First-principles data

We ran HSE06 hybrid DFT on LiCuPt<sub>2</sub> [Pmmm] and found that its aggregate shear-wave velocity V<sub>S</sub> is 1.848 km s⁻¹ and its Debye temperature (elastic) is 259.2 K.

When ZnCdMgS<sub>3</sub> [P1] is calculated with r2SCAN meta-GGA, the aggregate shear-wave velocity V<sub>S</sub> is 2.510 km s⁻¹ and the Debye temperature (elastic) is 297.7 K.

We ran PET-OMAD-S (machine-learned potential) on Cu3Al2GaS6 [C2/m] and found that its aggregate shear-wave velocity V<sub>S</sub> is 2.303 km s⁻¹ and its Debye temperature (elastic) is 293.0 K.

When Zr2Ta3Nb3O12 [P1] is calculated with SevenNet-0 (machine-learned potential), the aggregate shear-wave velocity V<sub>S</sub> is 2.498 km s⁻¹ and the Debye temperature (elastic) is 343.3 K.

We ran HSE06 hybrid DFT on RhCuAl2 [P4/mmm] and found that its aggregate shear-wave velocity V<sub>S</sub> is 3.013 km s⁻¹ and its Debye temperature (elastic) is 426.1 K.

When Sn<sub>2</sub>CaSrO<sub>6</sub> [Amm2] is calculated with rigid-ion Morse (force field), the aggregate shear-wave velocity V<sub>S</sub> is 3.537 km s⁻¹ and the Debye temperature (elastic) is 501.6 K.

We ran MACE-MPA-0+D3(BJ) (machine-learned potential) on Cu<sub>3</sub>Y<sub>2</sub>LaO<sub>6</sub> [C2/m] and found that its aggregate shear-wave velocity V<sub>S</sub> is 2.608 km s⁻¹ and its Debye temperature (elastic) is 344.6 K.

We ran HSE06 hybrid DFT on AuPtRhY [Pmmm] and found that its aggregate shear-wave velocity V<sub>S</sub> is 2.250 km s⁻¹ and its Debye temperature (elastic) is 289.4 K.

We ran PET-MAD-S 1.6 (machine-learned potential) on GaAlBaPo<sub>4</sub> [I222] and found that its aggregate shear-wave velocity V<sub>S</sub> is 1.421 km s⁻¹ and its Debye temperature (elastic) is 139.3 K.

We ran DFT (PBEsol) on ScGe<sub>2</sub>TaO<sub>6</sub> [Amm2] and found that its aggregate shear-wave velocity V<sub>S</sub> is 2.473 km s⁻¹ and its Debye temperature (elastic) is 350.1 K.

We ran HSE06 hybrid DFT on In<sub>2</sub>ScLa<sub>5</sub>N<sub>2</sub> [I4/mmm] and found that its aggregate shear-wave velocity V<sub>S</sub> is 2.755 km s⁻¹ and its Debye temperature (elastic) is 308.8 K.

When Mg2HfTiO6 [R3] is calculated with MACE-MPA-0 (machine-learned potential), the aggregate shear-wave velocity V<sub>S</sub> is 3.788 km s⁻¹ and the Debye temperature (elastic) is 561.1 K.

When Zn<sub>2</sub>Hg<sub>3</sub>CdSe<sub>6</sub> [Cm] is calculated with PET-OMAD-S (machine-learned potential), the aggregate shear-wave velocity V<sub>S</sub> is 1.588 km s⁻¹ and the Debye temperature (elastic) is 178.5 K.

When CdMg<sub>2</sub>CaO<sub>4</sub> [Cmmm] is calculated with SG4, the aggregate shear-wave velocity V<sub>S</sub> is 4.024 km s⁻¹ and the Debye temperature (elastic) is 588.0 K.

We ran DFT (PBEsol) on Sr<sub>3</sub>BaTe<sub>4</sub> [Cmmm] and found that its aggregate shear-wave velocity V<sub>S</sub> is 2.018 km s⁻¹ and its Debye temperature (elastic) is 199.4 K.

When Ti<sub>6</sub>Cd<sub>2</sub>LiC<sub>3</sub> [Cm] is calculated with PET-OMat-S (machine-learned potential), the aggregate shear-wave velocity V<sub>S</sub> is 3.109 km s⁻¹ and the Debye temperature (elastic) is 418.0 K.

We ran DFT (PBEsol) on SnCoCa [P4/nmm] and found that its aggregate shear-wave velocity V<sub>S</sub> is 2.296 km s⁻¹ and its Debye temperature (elastic) is 273.7 K.

We ran SevenNet-0 (machine-learned potential) on CoNi2Pt3Cu6 [C2/m] and found that its aggregate shear-wave velocity V<sub>S</sub> is 1.926 km s⁻¹ and its Debye temperature (elastic) is 276.8 K.

When BiAgK<sub>2</sub>Rb<sub>3</sub>Sb [R3m] is calculated with revPBE0, the aggregate shear-wave velocity V<sub>S</sub> is 1.283 km s⁻¹ and the Debye temperature (elastic) is 122.0 K.

We ran DFT (PBEsol) on MgCuAgHfTe4 [I-4] and found that its aggregate shear-wave velocity V<sub>S</sub> is 1.284 km s⁻¹ and its Debye temperature (elastic) is 138.4 K.

We ran HISS on Ag2ScGaSSe3 [P1] and found that its aggregate shear-wave velocity V<sub>S</sub> is 1.715 km s⁻¹ and its Debye temperature (elastic) is 196.2 K.

When Cd2SnSiAs4 [I-4] is calculated with SOGGA, the aggregate shear-wave velocity V<sub>S</sub> is 2.228 km s⁻¹ and the Debye temperature (elastic) is 252.0 K.

When Ta2W2Co [I4/mmm] is calculated with DFT (PBEsol) (remark: not the ground state), the aggregate shear-wave velocity V<sub>S</sub> is 2.257 km s⁻¹ and the Debye temperature (elastic) is 303.6 K.

When Sn<sub>3</sub>Sr<sub>2</sub>O<sub>8</sub> [C2/m] is calculated with HSE06 hybrid DFT, the aggregate shear-wave velocity V<sub>S</sub> is 2.911 km s⁻¹ and the Debye temperature (elastic) is 394.4 K.